Calculated properties

Compound	Space group	System	Functional	Result	experiment
tetragonal WTaN	No. 129	-	r2SCAN meta-GGA	elastic shear modulus 192 GPa; Young's modulus 485 GPa	-
MoRe	P42/mmc	-	r2SCAN meta-GGA	ΔE$_{f}$ 0.0 eV/atom	-
hexagonal W$_{2}$Ga$_{3}$Se$_{7}$	No. 174	-	HSE06+D3	volume 22 Å³/atom	-
orthorhombic Hf$_{2}$CeSrO$_{7}$	No. 74	-	r2SCAN meta-GGA	volume 14 Å³/atom	-
monoclinic Cd(IO$_{3}$)$_{2}$ (cadmium iodate)	No. 14	-	r²SCAN+rVV10	net spin moment 0.0 μ_B/atom	-
monoclinic Lu$_{2}$Sc$_{2}$SiBiTe$_{2}$	No. 12	-	r2SCAN meta-GGA	volume 26 Å³/atom	-
orthorhombic GaNaSb$_{4}$	No. 22	-	r²SCAN+rVV10 with independent particles and G0W0's gap, at long wavelengths	Δn(ω→0) in the IPA 1.006; long-wavelength refractive index (IPA) 3.83	-
tetragonal AuTlS	No. 137	(110) face	r2SCAN meta-GGA	E$_{surf}$ 0.2 J/m2	-
rhombohedral Pb$_{2}$Ba	No. 166	-	r2SCAN meta-GGA	compression modulus 29 GPa	-
orthorhombic BeSiSb$_{2}$	No. 33	-	PBEsol, with the gap widened to HSE06's	electronic dielectric constant with a scissor shift to the HSE06 band gap 11.6; static dielectric constant with the band gap corrected to the HSE06 value 11.9	-
tetragonal CrF$_{2}$ (chromium difluoride)	No. 136	-	HSE06 hybrid DFT	ΔE$_{f}$ -2.8 eV/atom	CrF2 (monoclinic, P21/c): formation enthalpy -754 kJ/mol, or -2.6 eV/atom
orthorhombic Ni$_{5}$Si$_{3}$	No. 55	-	r2SCAN meta-GGA	ΔE$_{f}$ -0.5 eV/atom	-
triclinic Re$_{2}$Mo$_{10}$ThPbSe$_{6}$S$_{10}$	No. 2	-	Boltzmann equation in r²SCAN	wave-like tunneling fraction of the lattice thermal conductivity at 300 K from the Boltzmann transport equation with r2SCAN 13.11 %; anisotropy factor κ$_{lat}$(max)/κ$_{lat}$(min) at T = 300 K from the BTE with the r2SCAN meta-GGA 1.64; lattice contribution to the thermal conductivity along the least conducting axis at 300 K, calculated by solving the BTE with the r²SCAN functional 0.76 W m⁻¹ K⁻¹; r2SCAN average phonon linewidth-to-frequency ratio at 300 K 1.4 %; average lattice thermal conductivity at 300 K (r2SCAN) 1.02 W m⁻¹ K⁻¹	-
hexagonal ordered W$_{0.875}$Mo$_{0.125}$Se$_{2}$	No. 187	-	r²SCAN+rVV10	elastic shear modulus 38 GPa; Young's modulus 91 GPa	-
orthorhombic Hg$_{4}$AgBr$_{5}$	No. 44	-	r²SCANh	net spin moment 0.0 μ_B/atom	-
trigonal Ir$_{2}$SrO$_{6}$	No. 162	-	r2SCAN meta-GGA	mass density 7.46 g cm⁻³; formation energy ΔE$_{cp}$ relative to the most competing phases 13 meV/atom; cohesion energy 5.08 eV/atom	-
rhombohedral Ba$_{15}$O$_{14}$	No. 166	-	optB86b-vdW	volume 22 Å³/atom	-
Bi6IrO12	R-3	-	HSE06 hybrid DFT	calculated smallest direct band-gap energy E$_{g}$,dir 1.57 eV	-
VMn7Co4Zn2Ga2	P-42m	(001) surface	r2SCAN meta-GGA	E$_{surf}$ 2.0 J/m2	-
hexagonal Al$_{2}$WC$_{2}$	No. 187	-	r2SCAN meta-GGA	mass density 7.49 g cm⁻³; formation energy ΔE$_{cp}$ relative to the most competing phases 145 meV/atom; cohesion energy 6.13 eV/atom; electronic DOS g(E$_{F}$) 0.04 per eV per atom	-
Ba5Tl3	P63/mcm	-	DFT (PBEsol)	calculated VBM–CBM gap 0.0 eV	-
monoclinic Ti$_{3}$ThO$_{8}$	No. 13	-	HSE06 hybrid DFT	calculated VBM–CBM gap 4.4 eV	-
Sr3TiGeO7	I4mm	-	r2SCAN meta-GGA	mass density 5.46 g cm⁻³; formation energy ΔE$_{cp}$ relative to the most competing phases 50 meV/atom; cohesion energy 5.81 eV/atom	-
tetragonal BaCsSb	No. 129	-	r2SCAN meta-GGA	compression modulus 13 GPa	-